First-principles data

Calculations on a Zn atom (bonded to 3 O and 1 H; to 4 O without the defect; 1.78 Å from the defect) at an O vacancy holding one H (charge -1; as H on metal; the missing O was bonded to 1 Ga and 2 Zn; nearest metals In at 1.6 Å, In at 1.8 Å, Zn at 1.9 Å, Zn at 3.5 Å and In at 3.6 Å) in amorphous 5:1:3 indium-gallium-zinc oxide with LAK on r2SCAN geometries (remark: such values missed their lab check; a learned potential made the glass; it may ionize in a larger cell; metals trap two of the electrons, and in HSE06 such forms are almost never as stable as charge +1) yield a QCC C_Q for Zn-67 of -25.5 MHz. With DFT-HSE06, we obtain for Cr at an interstitial site in ZnSe (zinc monoselenide) (remark: a lower state may be missing; this method missed its lab check on levels) a ZPL energy for electron capture by the +2 charge state of 1.60 eV, a Franck–Condon shift for electron capture at charge +2 of 0.48 eV, a peak emission energy E<sub>em</sub> for electron capture at charge +2 (if radiative) of 1.12 eV and a free-to-bound emission linewidth at room temperature (electron capture in charge state +2) of 0.38 eV. Calculations on gas-phase As(OH)<sub>3</sub> fragmentation yielding As(OH)<sub>2</sub> and OH with B2GP-PLYP-D3(BJ)//ωB97X-D3(BJ) (remark: not checked against measurements) yield a BDE(0 K) of 3.87 eV. Calculations on the reaction TiI4* → TiI3* + I* on N/Ti-terminated TiN(100) with harmonic transition-state theory on rev-vdW-DF2 (remark: this method missed its lab check on barriers; an adsorbed state has a lower form, perhaps behind a barrier; DFT didn't follow the whole path) yield a log₁₀ of the forward rate constant k<sub>f</sub> (s⁻¹) at 200 °C of 11.7, a log₁₀ of the forward rate constant k<sub>f</sub> (s⁻¹) at 300 °C of 11.8 and a log₁₀ of the forward rate constant k<sub>f</sub> (s⁻¹) at 400 °C of 11.8. With PBE0-D3(BJ)//ωB97X-D3(BJ), we obtain for gaseous ZnEt2(AsH3) (name: (arsine)diethylzinc) (remark: not checked against measurements) an IP_vert of 8.04 eV and an adiabatic ionization energy (AIE) of 7.38 eV. Calculations on a free-standing (111) slab, 0.62 nm thick, of NiSi<sub>2</sub> (nickel disilicide) (No. 225) (6 atomic layers, Si termination top and bottom, bulk-truncated d<sub>12</sub>(Si–Ni) = 0.78 Å, ordered H adatoms (8 nm⁻²) on the top face only, 300 K, I ∥ [1-21]) with PBEsol on rescaled r2SCAN geometries (remark: not checked against measurements) yield a G<sub>ball</sub>/W (ΔE<sub>F</sub> = -0.2 eV) of 6.35 G₀/nm, a G<sub>ball</sub>/W (ΔE<sub>F</sub> = -0.1 eV) of 6.13 G₀/nm, a G<sub>ball</sub>/W (ΔE<sub>F</sub> = +0.1 eV) of 3.66 G₀/nm and a G<sub>ball</sub>/W (ΔE<sub>F</sub> = +0.2 eV) of 3.22 G₀/nm. With HSE06 ΔSCF on r2SCAN+rVV10 geometries, we obtain for a B atom (bonded to 3 F, and to O of the surface) of intact adsorbed BF3 on amorphous HfO2 with 6.7 OH per nm² (coverage 0.84 per nm²) (remark: its lab check passed, but had no case like this; one small patch, and a learned potential made the glass; a bond of the surface opens) an E<sub>B</sub>(B 1s) (adsorbate-free surface E<sub>vac</sub> = 0, calibrated to one experimental line) of 198.55 eV. Calculations on an O atom (bonded to 2 In and 1 Zn; 3.06 Å from the defect) at interstitial H (charge -1; as a hydroxyl; nearest metals In at 2.7 Å, In at 2.8 Å, In at 2.9 Å, In at 3.0 Å and Zn at 3.1 Å) in amorphous 3:1:1 indium-gallium-zinc oxide with HSE06 on r2SCAN geometries (remark: such values missed their lab check; a learned potential made the glass; metals trap two of the electrons, and in HSE06 such forms are almost never as stable as charge +1; includes a lasting rearrangement of the glass) yield a ¹⁷O quadrupolar coupling constant C_Q of 4.73 MHz.